DFT results

Calculations on one impact of a neutral 50 eV Ar atom on surface-fluorinated monoclinic HfO2(-111) (F areal density 18.3 nm⁻²) (incident along the normal, on a line that passes 1.88 Å from F 1.8 Å above the top and 1.18 Å from F 1.2 Å above the top, slab at 0 K, at the moment of the greatest force on the projectile) with r2SCAN molecular dynamics (remark: one trajectory, not a mean) yield a F_net on the projectile of 30.1 eV/Å, a projectile distance to the closest fluorine atom of 1.55 Å, a depth of the impinging particle referenced to the topmost atom of the host (positive downwards) of -0.52 Å and an instantaneous projectile kinetic energy of 11.75 eV. With HSE06-D3(BJ)//r2SCAN+rVV10, we obtain for the reaction GaMe3 → GaMe2* + Me* (dissociative adsorption) on clean α-quartz SiO2(0001) terminated with Si–O–Si bridges (1.44 nm² supercell) (remark: one edge is a state of the slab's back) a calculated E_LUMO − E_HOMO of the thin slab before the step (surface states counted) of 7.71 eV, a pre-reaction HOMO level of the slab relative to E_vac of -9.71 eV, an E_LUMO of the slab vs. vacuum (before the step) of -2.00 eV and a calculated thin-slab E_g at the TS including surface states of 6.48 eV.